Calculated properties

RPBE ΔSCF on r2SCAN+rVV10 geometries run on bare NiSi(010), in the setting Pnma, whose b is the shortest axis, O atom (bonded to C; O-C 1.16 Å; one of 3 alike) of intact adsorbed Ni(CO)4, coverage 0.89 per nm² (remark: not checked against measurements; the thin slab distorts; the surface is metastable, as it has a lower form; partly dissociated, with a bond stretched by over 18%; at best metastable, as a reacted form is lower) finished: core-level O 1s binding-energy shift (relative to O bonded to C in gaseous Ni(CO)4, after adding the adsorbate-free surface's work function) = -3.64 eV
LAK with a full core hole on r2SCAN geometries run on amorphous In-Ga-Zn oxide (In:Ga:Zn = 3:2:1), O atom (neighbours Ga at 1.90 Å (which has 5 O), In at 2.15 Å (6 O), Zn at 2.20 Å (5 O), In at 2.27 Å (5 O)), defect-free, quenched sample 3, 1 eV broadening, energy scale calibrated to ZnO's measured peak (remark: such values missed their lab check; a learned potential made the glass) finished: onset of the O K-edge absorption (where the cross-section reaches 0.25 Mb) = 531.99 eV, centroid of the O K-edge absorption (over 528 to 548 eV) = 538.53 eV, peak energy of the O K-edge absorption (1st of 4 peaks) = 534.1 eV, peak energy of the O K-edge absorption (2nd of 4 peaks) = 538.4 eV, peak energy of the O K-edge absorption (3rd of 4 peaks) = 541.4 eV, peak energy of the O K-edge absorption (4th of 4 peaks) = 544.9 eV
r²SCAN run on nickel monoaluminide (Pm-3m, cubic), in shear on (112) along [11-1], other stresses relaxed finished: stiffness of the softest long-wavelength acoustic wave (at 10.5% shear strain) = 12.8 GPa
harmonic transition-state theory on optB88-vdW//rev-vdW-DF2 run on reaction Al(C2H5)2(EtCp)* → Al(C2H5)2* + (EtCp)* on Al/Co-terminated CoAl(110) (remark: the same calculation in rev-vdW-DF2 missed its lab check on barriers; an adsorbate's ring lies on the surface, and has nearly left its metal) finished: log10 of the forward rate constant in s⁻¹ (200 °C) = 8.9, log10 of the forward rate constant in s⁻¹ (300 °C) = 9.9, log10 of the forward rate constant in s⁻¹ (400 °C) = 10.6
r2SCAN+rVV10 run on otherwise clean AlN(10-10), reaction Ga(C2H5)3(g) + NH2* → NH(Ga(C2H5)2)* + C2H6(g) (exchange with a surface group; the two bonds swap partners) at a surface Al atom, a neighbouring N bears H, 1.23 nm² cell (remark: crowded by its periodic images) finished: Bader charge of the reacting N atom at the transition state = -1.64 e, Bader charge of the reacting H atom at the transition state = 0.35 e, Bader charge of the reacting Ga atom at the transition state = 1.43 e, Bader charge of the reacting C atom at the transition state = -0.36 e
r2SCAN+rVV10 run on short-circuited Cr(111)/HfO₂(111)/Cr(111) capacitor with the film in the ferroelectric Pca2_1 phase, 6 cation planes thick, bcc Cr strained to fit the film, abrupt single-domain model, polarization counted from cubic fluorite, planes counted from the interface that the polarization points away from (remark: not checked against measurements; the electrode is strained by up to 5.6%) finished: density of states at the Fermi level in cation plane 1 = 0.072 per eV per cation, density of states at the Fermi level in cation plane 2 = 0.0036 per eV per cation, density of states at the Fermi level in cation plane 3 = 0.00020 per eV per cation, density of states at the Fermi level in cation plane 4 = 0.00033 per eV per cation, density of states at the Fermi level in cation plane 5 = 0.0056 per eV per cation, density of states at the Fermi level in cation plane 6 = 0.12 per eV per cation
HSE06 on r2SCAN geometries run on amorphous gallium zinc oxide with an atomic Ga:Zn ratio of 5:1, Ga atom (bonded to 4 O; 3.99 Å from the defect) at an O vacancy holding one H (charge -1; as H on metal; the missing O was bonded to 2 Ga and 1 Zn; nearest metals Ga at 1.6 Å, Ga at 1.6 Å, Zn at 2.3 Å, Ga at 2.9 Å and Ga at 3.1 Å) (remark: such values missed their lab check; a learned potential made the glass; metals trap two of the electrons) finished: quadrupole coupling C_Q of ⁷¹Ga = -16.1 MHz
r2SCAN+rVV10 run on amorphous Ta₂O₅ with 4.7 OH groups/nm², N atom (in C4H13N2OTi; bonded to 2 C and Ti) of the adsorbed product of the step O-Ti(NMe2)3* + H2O → O-Ti(NMe2)2(OH)* + HNMe2 (earlier: Ti(NMe2)4 binds at O-H and loses NMe2 as HNMe2), coverage 0.79 per nm² (remark: one small patch, and a learned potential made the glass; the surface is metastable, as it has a lower form; the product may have lower forms) finished: bond length N-C = 1.44 Å, bond length N-Ti = 1.86 Å, height above the adsorbate-free surface's top heavy atom = 0.0 Å
DD-RSH-CAM run on HfZrO4 (Cmmm), Pt on Zr's site (remark: a further charge may be stable) finished: highest stable charge = 2 e, lowest stable charge = -4 e
ωB97X-D3(BJ) run on the reactant complex of the gas-phase protolysis AlH(CH3)2 + HN(CH3)2 → AlH(N(CH3)2)(CH3) + CH4, singlet finished: entropy at 298 K and 1 bar relative to the separated reactants = -178.5 J/(mol K), total Hirshfeld charge on the first reactant's atoms = -0.33 e
DFT-LDA run on tetragonal (P42/nmc) ZrO₂ co-doped with 6.25 at.% Mg and 12.5 at.% Nb (cation basis), stress-free, one quasi-random Zr26Nb4Mg2O64 cell (remark: not checked against measurements) finished: shortest edge of the pseudocubic cell = 5.008 Å, middle edge of the pseudocubic cell = 5.013 Å, longest edge of the pseudocubic cell = 5.114 Å
PBEsol on r2SCAN geometries run on (111) face of germanium with one hydrogen atom bonded to each outermost atom, recoil ejection of Ge from the surface, kick along the outward normal to the Ge atom, which has 4 Ge-Ge bonds to the surface and lies 2.34 Å below the highest atom, 1.25 nm² cell at 0 K (remark: the same calculation in r2SCAN missed its lab check on differences between elements' cohesive energies) finished: frozen-atom removal energy (to take neutral Ge far away with every atom frozen) = 7.66 eV
HSE run on monoclinic gallium(III) oxide, Sr_Ga defect, charge +2, spin 3/2, on the Ga site with 6 O at a mean 2.00 Å, about Cs symmetry, nucleus: Sr with 7 O at 2.33 to 2.76 Å, part of the defect, 2.38 Å from the atom with the most spin (remark: a lower, rearranged state exists; a state with opposed spins is lower; the ground state is unsure) finished: quadrupole coupling eQVzz/h of ⁸⁷Sr = -39.8 MHz, field-gradient asymmetry η = 0.06, net spin on the atom (in its Voronoi cell) = 0.018 electrons, net s spin on the atom (in its PAW sphere) = 0.002 electrons, net p spin on the atom (in its PAW sphere) = 0.013 electrons, net d spin on the atom (in its PAW sphere) = 0.006 electrons
DD-PBE0 on HSE06 geometries run on tetragonal STO (I4/mcm, tetragonal), Tc_Ti defect, charge +2, spin 1/2, about C1 symmetry, nucleus: Tc with 6 O at 1.82 to 1.98 Å, part of the defect and with the most spin (remark: some of the distortion may be the host's own) finished: net spin on the atom (in its Voronoi cell) = 0.689 electrons
GGA-PBEsol run on TiSi2 (Fddd), randomly placed Sn atoms on Si sites, 6.2 per 100 lattice sites, or 9% of the Si sites finished: shortest distance from Sn to the nearest Sn = 2.76 Å, shortest distance from Sn to the nearest Ti = 2.60 Å, shortest distance from Sn to the nearest Si = 2.62 Å, shortest distance from Ti to the nearest Ti = 2.99 Å, shortest distance from Ti to the nearest Si = 2.48 Å, shortest distance from Si to the nearest Si = 2.40 Å
r²SCAN run on monoclinic hafnia, Hᵢ-Sc_Hf associate, in its lowest form at each charge (remark: the pair may not be bound; not checked against measurements) finished: relaxation volume (charge -2, Fermi level at the valence band top) = 6.3 Å³, relaxation volume (charge -2, Fermi level at the conduction band bottom) = 4.6 Å³, slope of the formation energy with tensile biaxial strain in the (001) plane (charge -2, Fermi level at the valence band top) = -125 meV/%, slope of the formation energy with tensile strain under uniaxial stress along [100] (charge -2, Fermi level at the valence band top) = -142 meV/%